Compound; Space group; System; Theory; Remark; me* [m0]
Bi4Te3SSe2; Pm; -; PBE+D3(BJ); -; 0.13
Cu2WP2Cl2; Fmm2; -; PBE+D3(BJ); doubtful: the gap is so narrow that the bands may be inverted; 1.19
1T-HfSe2; P-3m1; sheet, 1 layer; rev-vdW-DF2; -; 0.30
Sc2InGaAl4O12; P1; -; PBE; -; 0.39
1T-SnSe2; P-3m1; sheet, 2 layers; PBE+D3; -; 0.31
MgCd4HgSe4S2; Cm; -; AM05; -; 0.09
Sr2HfTiO6; I4/m; -; LDA+U; -; 0.72
Ag2Mg4Ga2Se3S5; P1; -; PBEsol; -; 0.18